Calculated properties

Formula & Space group & Functional & Permittivity at 633 nm (ε1) & Permittivity at 633 nm (ε2) \\
\hline
Bi$_{2}$Sn$_{2}$InPt$_{7}$ & I4/mmm & DFT (r2SCAN) & -5.4 & 25 \\
LaPd2Cu & R-3m & DFT (r2SCAN) & -1.7 & 18 \\
Ru$_{4}$YCa & F$\bar{4}$3m & DFT (r2SCAN) & -22 & 30 \\
Ti6Co2Pt & Immm & DFT (r2SCAN) & 3.0 & 28 \\